DFT results

| Formula | Symmetry | Functional | Remark | Enthalpy of mixing ΔH_mix from the P3m1 end members InSnSb and InSnBi [meV per atom] |
|---|---|---|---|---|
| In₄Sn₄BiSb₃ | P3m1 | SOGGA11 | doubtful: it includes the strain energy of another functional's geometry | 1.626 |